{"formula": "initially bare Mo(100), after adsorbing 15.2 Br per nm²", "case": "0.79 nm² cell", "xc": "r²SCAN+rVV10", "remark": "a rebuilt layer, which a real surface needn't reach; from a provisional projection; r2SCAN+rVV10's magnetism here may be an artefact", "mean ICOHP in the starting surface of the molybdenum–molybdenum back bonds that remain intact, surface Mo subsequently bonded to 3 added Br [eV]": -2.24, "avg. ICOHP (Mo–Mo back bonds, intact), after modification, surface Mo bound to 3 added Br [eV]": -1.93}